First-principles data

[CCSD(T)//ωB97X-D3(BJ)] gas-phase reaction of SnCl₄ with HN(CH₃)₂ to form Sn(N(CH₃)₂)Cl₃ by proton transfer and HCl elimination (remark: the same calculation in ωB97M-V missed its lab check on activation energies; the saddle lies below the separated products; its basis overbinds saddles with such heavy atoms, so the barrier is probably too low): ΔH‡(298 K) relative to separated reactants on the singlet surface = 27.5 kJ mol⁻¹
[PW6B95-D3(BJ)//ωB97X-D3(BJ)] gas-phase abstraction Al(CH3CH(CH3)O)(CH3)2 + H → Al(CH3CH(CH3)O)(CH2)(CH3) + H2 (remark: the same calculation in ωB97M-V missed its lab check on activation energies): ΔH‡(298 K) relative to separated reactants on the doublet surface = 21.6 kJ mol⁻¹